{"compound": "Ge", "space_group": "Fd-3m", "system": "substitutional In on the Ge site at the 30° Shockley partial dislocation, Burgers vector 1/6⟨112⟩, line along ⟨110⟩, glide plane (111), core structure: glide set, with its core atoms paired along the line, one defect per 16.1 Å of line", "method": "r²SCAN", "distance between In and its closest neighboring atom at the core, charge -1 [angstrom]": 2.56, "net atomic charge of In at the dislocation core from Löwdin population analysis, charge state -1 [e]": 0.07, "distance from the dislocation core center to the most stable site, q = -1 [angstrom]": 3.3, "percentage excess in Voronoi volume, in the pristine core, at its preferred site in charge state -1 [%]": 5.8}